Calculated properties

## Al₂O₃ layer on the (0001) surface of Al₀.₂₅Ga₀.₇₅N, added F atom (bonded to 1 Al at 1.91 Å; 1.4 Å into the Al0.25Ga0.75N from the interface at the Ga face (0001) of Al0.25Ga0.75N) at an N vacancy with added F (charge +2; 1.4 Å into the Al0.25Ga0.75N from the interface at the Ga face (0001) of Al0.25Ga0.75N) in a stack
HSE06 ΔSCF results
remark: atoms' shifts narrowly missed their lab check; one small model of the interface; the glass has partly ordered
core-level F 1s binding energy (from the valence band maximum of Al0.25Ga0.75N, calibrated to one measured line): 685.46 eV

## amorphous GeSe, reaction Ge-Se + HF → Ge-F + H-Se of one molecule with one Ge-Se bond, at one 2.37 Å bond picked for a low transition state, with the attacked Ge bonded to 2 Se and 2 Ge, and the leaving Se to 2 Ge at an angle of 113° to the bond
rev-vdW-DF2 on r²SCAN+rVV10 geometries results
remark: barely checked against measurements; a learned potential made the glass; other bonds change too; probably about 0.2 eV too low, to judge by coupled cluster on molecules; the highest of 2 saddles; the attacked bond doesn't fully break
transition-state energy (relative to the free gas and the empty glass): 0.04 eV
activation barrier (from the molecule's lowest state beside the bond): 0.37 eV

## wurtzite gallium(III) nitride [P6₃mc], complex formed by a Sc dopant on a Ga site and a N self-interstitial, charge +2, Cs symmetry, local vibrational mode: the 3rd highest of 3, in a phonon gap
r²SCAN results
remark: its lab check passed, but had no case like this
harmonic wavenumber: 392 cm-1
harmonic wavenumber (¹⁵N in place of ¹⁴N at the defect's N): 387 cm-1
harmonic wavenumber (¹⁵N in place of ¹⁴N at an N 1.18 Å from the defect's N): 387 cm-1

## hydroxylated m-HfO₂(1̄11) surface with terminal OH, bridging OH and H₂O coverages of 2.3, 2.3 and 2.3 nm⁻², N atom (in C8H25N4Sn; bonded to 2 C and Sn, and to Hf of the surface) of reacted Sn(NMe2)4 (turned into C8H25N4Sn (with H from the slab, on Hf and O)), 0.76 nm⁻² coverage
r²SCAN+rVV10 results
remark: other products may be lower
bond length N-C: 1.48 Å
bond length N-Sn: 2.26 Å
bond length N-Hf (to the surface): 2.48 Å
height above the adsorbate-free surface's top heavy atom: 0.6 Å

## amorphous gallium-zinc oxide (1:2 Ga:Zn), Zn atom (bonded to 4 O; 3.56 Å from the defect) at interstitial H (charge -1; as H on metal; nearest metals Zn at 1.6 Å, Zn at 1.6 Å, Ga at 3.0 Å, Zn at 3.5 Å and Zn at 3.6 Å)
HSE06 on r²SCAN geometries results
remark: such values missed their lab check; a learned potential made the glass; usually not the lowest form at this charge; includes a lasting rearrangement of the glass
quadrupole coupling C_Q of ⁶⁷Zn: 18.6 MHz

## intergranular diffusion of Sb along the Σ5 (210)[001] symmetrical tilt boundary in fcc Ir
GGA-PBEsol results
remark: the same calculation in r2SCAN missed its lab check
segregation energy from its most stable site in bulk Ir (negative if bound): -1.26 eV

## 4H-SiC [P63mc], As on Si's site next to Cl on C's site, 4H polytype, charge +1, spin 1/2, on the hexagonal site of C and the hexagonal site of Si, about Cs symmetry, nucleus: Si with 4 C at 1.89 to 1.90 Å, 2.65 Å from the atom with the most spin
DD-PBE0 on HSE06 geometries results
remark: the isotropic part lacks core polarization
isotropic ²⁹Si hyperfine coupling a: 0.26 MHz
axial ²⁹Si hyperfine coupling b (A∥ = a + 2b): -1.45 MHz

## Fe-substituted AlN in the layered hexagonal phase, kept flat, with Fe at 4.17% cation-site occupancy, σ = 0, single SQS configuration, Al₄₆Fe₂N₄₈
HSE06 on r²SCAN+rVV10 geometries results
remark: not checked against measurements
highest filled level relative to the wurtzite phase's (aligned at the anions): 0.93 eV
lowest empty level relative to the wurtzite phase's (aligned at the anions): -0.17 eV

## rhombohedral BaTiO3 [R3m], Mo on Ti's site
DD-RSH-CAM results
remark: less sure for a partly filled d or f shell; a charge may not be stable
transition level above valence band (+1/0): 3.24 eV
transition level below conduction band (+1/0): 1.95 eV
transition level above valence band (0/-1): 3.32 eV
transition level below conduction band (0/-1): 1.88 eV

## migration of the Cl atom deeper into Mo at its (111) surface, 1.9 Cl atoms/nm² coverage, out of the favoured surface site into the favoured site 2.15 to 4.3 Å below the surface
r²SCAN+rVV10 on rescaled rev-vdW-DF2 geometries results
remark: not checked against measurements; the saddle leads to a state with a displaced host atom
overall barrier (without zero-point energy): 9.04 eV

## reactant adduct in the vapor-phase protolysis step MoO(CH₃O)Cl₃ + CH₃OH → MoO(CH₃O)₂Cl₂ + HCl, S = 0
r²SCAN-D4//ωB97X-D3(BJ) results
remark: not checked against measurements
enthalpy at 298 K relative to the separated reactants: -60.4 kJ/mol

## α-aluminum oxide [R3̄c], complex formed by a Ga dopant on an Al site and a La dopant on an Al site, charge +1, spin 1/2, about C1 symmetry, nucleus: Al with 6 O at 1.85 to 1.98 Å, 1.87 Å from the atom with the most spin
r²SCAN on HSE06 geometries results
remark: the isotropic part lacks core polarization
isotropic ²⁷Al hyperfine coupling a: -12.1 MHz
axial ²⁷Al hyperfine coupling b (A∥ = a + 2b): 0.64 MHz